Crystal & Space group & Case & Theory & Remark & Result \\
\hline
amorphous Ga2O3 & - & O atom (bonded to 3 Ga; 3.96 Å from the defect) at an O vacancy holding one H (charge +1; as H on metal; the missing O was bonded to 3 Ga; nearest metals Ga at 2.0 Å, Ga at 2.0 Å, Ga at 2.2 Å, Ga at 3.1 Å and Ga at 3.3 Å) & r²SCAN & such values missed their lab check; a learned potential made the glass & quadrupole coupling C_Q of ¹⁷O 5.78 MHz; field-gradient asymmetry η 0.09 \\
reaction TiCpCl3* → TiCl3* + (Cp)* on Si-terminated C54-TiSi2(111) precovered with 3.3 (Cp) per nm² & - & in-plane cell area 1.82 nm² & harmonic transition-state theory on RPBE//rev-vdW-DF2 & only an estimate, as no saddle converged; may be too fast, as any rise to the separated fragments isn't counted & log10 of the reaction probability per collision from the gas (300 °C, if the layer doesn't block it) -35.0 \\
an O vacancy in amorphous In-Si oxide (In:Si = 5:1) & - & mean over sites & HISS & a learned potential made the glass; not checked against measurements; leaves out sites that trap nothing, so probably too deep for the whole film; some of its traps are shallow in r2SCAN, and may ionise in a larger cell & transition level below conduction band (+2/0) -0.28 eV; transition level below conduction band (+2/0, after any downhill hop at each charge) -0.47 eV; transition level below conduction band (+2/0, with both charges kept at one site) -0.11 eV \\
amorphous Si3N4 with 4.3 NH2 and 4.3 NH per nm² & - & reaction NH2* + H2S → SH* + NH3 (surface group's replacement), 1.16 nm² cell & r2SCAN+rVV10 & not checked against measurements; its edge-sharing tetrahedra may be unusually reactive; one patch of a glass that a learned potential made; the by-product is still bonded & reaction energy (from the separated reactants to the adsorbed products, before desorption) 0.24 eV \\
gas-phase dissociation LaH(OEt)2 → LaH(OEt) + OEt & - & - & B2GP-PLYP-D3(BJ)//ωB97X-D3(BJ) & not checked against measurements; a structure keeps a stray imaginary mode & bond dissociation energy at 0 K 4.79 eV \\
pristine monoclinic HfO2(001) & - & Cl atom (bonded to Si, and to Hf of the surface) of intact adsorbed Si2Cl6, surface concentration Γ = 0.95 nm⁻² & PBEsol ΔSCF on r2SCAN+rVV10 geometries & its lab check passed, but had no case like this; the surface is metastable, as it has a lower form; at best metastable, as a reacted form is lower & core-level Cl 2p3/2 binding energy (from the vacuum level of the adsorbate-free surface, calibrated to one measured line) 205.18 eV \\
Zn on In's site with added H near the interface of amorphous HfO2 on amorphous In2O3 & - & 3.1 Å into the amorphous In2O3 from interface 1 & HSE & one site in one model; includes a wider rearrangement of the stack; not checked against measurements & passivation reaction energy (negative if exothermic) exchanging atoms with H2 molecules (Fermi level at mid-gap of amorphous In2O3) -2.85 eV \\
Si & - & Zn–Zn complex (Zn_Si–Zn_Si), spin magnetic moments of 1 and 0 μB in charge states -1 and -2, respectively & HISS & such values missed their lab check & relaxation energy (charge -1, from the geometry of charge -2) 0.06 eV; Huang Rhys factor (charge -1, from the geometry of charge -2) 2.7; effective phonon energy (charge -1, along the -1/-2 configuration coordinate) 22 meV; relaxation energy (charge -2, from the geometry of charge -1) 0.07 eV; Huang Rhys factor (charge -2, from the geometry of charge -1) 3.1; effective phonon energy (charge -2, along the -1/-2 configuration coordinate) 24 meV \\
Al2O3 on cation-terminated In0.5Ga0.5As(001) & - & Ga dangling bond (backed by two As and one O) with Si in place of the Ga (charge +1; spin moment 1 μB; 0.5 Å into the In0.5Ga0.5As from the interface; nearest its centre are Si at 0.0 Å, O at 1.6 Å and As at 2.4 Å) in a stack & PBEsol on HSE06 geometries & atoms' shifts narrowly missed their lab check; one small model of the interface; the alloy is an ordered stand-in; the defect has rebonded away from its first site & initial-state In 3d binding-energy shift caused by the defect (one atom 4.3 Å from the defect's centre) 0.23 eV; initial-state As 3d binding-energy shift caused by the defect (one atom 4.3 Å from the defect's centre) 0.30 eV; initial-state O 1s binding-energy shift caused by the defect (one atom 4.4 Å from the defect's centre) 0.19 eV \\
SiC & F-43m & Si-site Sn impurity at the Lomer edge dislocation with C core, Burgers vector 1/2⟨110⟩, line along ⟨110⟩, glide plane (001), core structure: 5/7 ring, one defect per 12.3 Å of line & r²SCAN & this method missed its lab check in Si; the crystal between the cell's cores is strongly sheared & binding energy to the dislocation (positive if they attract, Fermi level 0.34 eV above the valence band) 1.99 eV; binding energy to the dislocation (positive if they attract, Fermi level 1.66 eV above the valence band) 1.99 eV \\
layered hexagonal (held flat) ZnO with Li on 8.33% of the cation sites and compensating vacancies on 4.17% of the O sites & - & stress-free, one quasi-random Zn44Li4O46 cell & r2SCAN+rVV10 & not checked against measurements & lattice constant a 3.423 Å; lattice constant c 4.380 Å \\
the aqueous cleavage of the Si-N bond of Si(OH)3-N(CH3)SiH3 (a cluster model of SiCN) by H3PO4 & - & 3 further explicit waters, etchant at 1 mol/L, associative path & LC-ωPBE-D3(BJ)/SMD//B3LYP-D4 & this method missed its lab check; ωB97M-V's Si-N barriers are far below those from measured etch rates & Gibbs energy barrier at 25 °C (largest rise from the reactants or any minimum reached first) 32.9 kJ/mol; log10 of the Eyring rate per bond in s⁻¹ (25 °C, 1 mol/L of etchant) 7.0 \\
clean Cu(110) surface after addition of 8.4 Br/nm² & - & recoil ejection of Br from the surface, topmost Br, bonded to 2 Cu atoms of the slab, initial velocity along the outward normal, 0.72 nm² supercell, T = 0 K & r²SCAN & this method missed its lab check on differences between elements' cohesive energies & frozen-atom removal energy (to take neutral Br far away with every atom frozen) 2.96 eV \\
F-terminated α-Al2O3(0001) (10.2 F/nm²) & - & ligand transfer F* + BCl3 → Cl* + BFCl2, which hands Cl to a top Al atom (originally bonded to 2 O and 2 F), surface area of 1.37 nm² per cell & transition-state theory on RPBE//r2SCAN+rVV10 & r2SCAN+rVV10 missed its lab check on barriers; a lower path may exist; the starting site has a lower form & log10 of the rate of crossing the barrier in s⁻¹ (from the gas at 1 Torr, per free site, 150 °C) -6.0; log10 of the rate of crossing the barrier in s⁻¹ (from the gas at 1 Torr, per free site, 250 °C) -4.6; log10 of the rate of crossing the barrier in s⁻¹ (from the gas at 1 Torr, per free site, 350 °C) -3.6 \\
MoO2Cl2 on an isolated monolayer of MoSe2 & - & non-dissociative adsorption, θ = 0.66 nm⁻² & RPBE-D3//r2SCAN+rVV10 & not checked against measurements & adsorption energy (negative if bound) -0.53 eV \\
gas-phase dissociation VCp(OH)⁺ → V(OH)⁺ + Cp & - & - & ωB97M-V//ωB97X-D3(BJ) & not checked against measurements; unsure, as CCSD(T) disagrees & dissociation energy at 0 K 4.40 eV \\
Pca2₁ ZrO2 with 6.25% Er on cation sites, compensated by vacancies on 1.56% of O sites & - & uniform switching through the tetragonal structure, (001) film, ε_biax = 0%, one quasirandom Zr30Er2O63 cell & r2SCAN+rVV10 & this method missed its lab check; real films switch at far lower fields & intrinsic coercive field from the path's steepest slope (forward) 7.8 MV/cm; intrinsic coercive field from the path's steepest slope (backward) 5.8 MV/cm \\
the product complex of the gas-phase ligand exchange In(CH3)3 + SnCl4 → In(CH3)2Cl + Sn(CH3)Cl3 & - & singlet & ωB97M-V//ωB97X-D3(BJ) & not checked against measurements & enthalpy at 298 K relative to the separated reactants -145.4 kJ/mol \\
the reaction Al(CH3)3Cl* → Al(CH3)2Cl* + CH3* on Al/Cu-terminated θ-CuAl2(101) & - & - & optB88-vdW//rev-vdW-DF2 & this method puts whole depositions too far uphill & reaction energy (each species adsorbed separately) -0.69 eV \\
*PFO → *PO + *F over Rh(100) & - & - & rev-vdW-DF2 & not checked against measurements & reaction energy (each species adsorbed separately) 0.06 eV \\
one F atom replacing one O atom in amorphous In-Ga-Zn oxide (In:Ga:Zn atomic ratio 1:1:4) & - & on a host O site, original nearest neighbours Ga (1.85 Å), Ga (1.85 Å) and Zn (1.92 Å) & HSE & a learned potential made the glass; not checked against measurements; one site in one model & Fermi level, counted upwards from the conduction band minimum, at which the ion takes two electrons and parts into a neutral O vacancy and a distant ion (charge +1) 0.67 eV \\
amorphous In-Ga mixed oxide with a molar In-to-Ga ratio of 1:1 & - & O atom (bonded to 2 In and 1 Ga; 2.86 Å from the defect) at an O vacancy holding one H (charge +1; as H on metal; the missing O was bonded to 2 In and 2 Ga; nearest metals Ga at 2.1 Å, In at 2.2 Å, Ga at 2.4 Å, In at 2.9 Å and In at 3.4 Å) & r²SCAN & not checked against measurements; a learned potential made the glass; the structure isn't a minimum in HSE06; without the cell's charged background, about 0.2 eV higher per unit of positive charge; with the core hole its sign may differ & initial-state O 1s binding-energy shift (relative to its element's mean in the defect-free film) -0.34 eV; initial-state O 1s binding-energy shift (relative to the same atom without the defect) 0.50 eV \\
gaseous Al(OH)(Me-amd)2⁺ & - & doublet, cation of: bis(N,N'-dimethylacetamidinato)(hydroxo)aluminium & ωB97X-D3(BJ) & - & largest N-Al-O angle 133 degrees \\
amorphous In-Ga mixed oxide with a molar In-to-Ga ratio of 1:5 & - & Ga atom (bonded to 5 O; 3.68 Å from the defect) at an O vacancy holding one H (charge -1; as H on metal; the missing O was bonded to 1 In and 2 Ga; nearest metals Ga at 1.7 Å, In at 1.9 Å, Ga at 2.1 Å, Ga at 3.1 Å and Ga at 3.6 Å) & r²SCAN & not checked against measurements; a learned potential made the glass; metals trap two of the electrons, and in HSE06 such forms are almost never as stable as charge +1; without the cell's charged background, about 0.2 eV higher per unit of positive charge; with the core hole its sign may differ & initial-state Ga 1s binding-energy shift (relative to its element's mean in the defect-free film) 0.01 eV; initial-state Ga 1s binding-energy shift (relative to the same atom without the defect) -0.04 eV \\
a-SiO2 terminated by OH at an areal density of 4.1 nm⁻² & - & band of the symmetric Hf-O stretch of OH bonded to Hf (mixed with the motion of the slab's own bonds; one mode per cell) at the reacting site before the step O-H* + O-Hf(OH)3* → (O)2Hf(OH)2* + H2O (earlier: HfCl4 binds at O-H and loses Cl as HCl, then H2O replaces the grafted group's Cl with OH, releasing HCl (three times)), in-plane cell area of 1.5 nm² & r2SCAN+rVV10 & not checked against measurements; one small patch, and a learned potential made the glass; less sure, as it couples to atoms that were held & infrared intensity (per cell, field normal to the surface) 0.6 km/mol \\
c-BAs & - & Si–vacancy complex (Si_As–Vac_B), ground-state structure at each charge state q & HSE & not checked against measurements & lowest principal value of the elastic dipole (positive if it expands the crystal) (charge -2, Fermi level at the valence band top) -17.1 eV; middle principal value of the elastic dipole (positive if it expands the crystal) (charge -2, Fermi level at the valence band top) 2.4 eV; highest principal value of the elastic dipole (positive if it expands the crystal) (charge -2, Fermi level at the valence band top) 2.4 eV \\
cubic Y2O3 & Ia-3 & Al on Y's site next to Zr on Y's site, charge -1, on the Y site with 6 O at 2.25 to 2.33 Å, atom: Zr with 6 O at 2.01 to 2.23 Å, part of the defect & PBEsol ΔSCF on r2SCAN geometries & such values missed their lab check, which had only other elements; less sure, as charge may have moved towards the hole & core-level Zr 3d binding-energy shift (relative to Zr on Y's site at charge +1) -0.89 eV \\
Ir(111) (clean) & - & band of the antisymmetric C-H stretch of CH2 bonded to C and Ir (one mode per cell) at the reacting site after the step ZnEt2 → ZnEt* + Et*, in-plane cell area of 1.0 nm² & GGA-PBEsol & the product may have lower forms & mean length of the stretching bonds 1.105 Å \\
Bi-doped ZnO (P63mc, 2.78% of Zn sites substituted, 1.2×10²¹ cm⁻³) & - & periodic neutral impurities, r2SCAN lattice of the undoped host, spin-orbit coupling neglected & TASK on r2SCAN geometries & the same calculation in HSE06 missed its lab check & calculated change in the band gap on doping (between the host-like band edges) 0.238 eV \\
excess W atom in non-crystalline W64B20N16 & - & largest interstitial voids as initial sites, relaxed, arithmetic mean over sites & PBEsol on r2SCAN geometries & the same calculation in r2SCAN missed its lab check; a learned potential made the glass; other atoms move most in some hops; single hops understate the barrier to diffusion & barrier of the easiest single hop 2.47 eV; solution energy at the easiest hop's saddle (against bulk W) 2.94 eV \\
SiCl2F2 adsorbed on Si-terminated ZrSi2(021) (axes c < a < b) & - & - & r2SCAN+rVV10//rev-vdW-DF2 & the same calculation in rev-vdW-DF2 missed its lab check & adsorption energy (negative if bound) -0.33 eV; formation energy (against HF(g), SiH4(g), HCl(g) and H2(g)) -4.74 eV \\
C & Fd-3m & Be on C's site next to Be on C's site, charge +1, spin 1/2, about Cs symmetry, nucleus: C with 3 C at 1.51 to 1.52 Å and 1 Be at 1.80 Å, with the most spin & HSE & - & principal ¹³C hyperfine value (smallest in size) 54.2 MHz; principal ¹³C hyperfine value (middle in size) 55.2 MHz; principal ¹³C hyperfine value (largest in size) 166 MHz; core-polarization part of the isotropic ¹³C hyperfine coupling -41.7 MHz \\